formula, symmetry, case, theory, remark, result
monoclinic WIrRh, P2₁/m, -, HISS, -, calculated band gap 0.0 eV
tetragonal V₇Cr, I4/mmm, "(100) surface, 4.2 Å thin film", vdW-DF-C09, doubtful: it includes the strain energy of another functional's geometry, E_surf 3.1 J/m2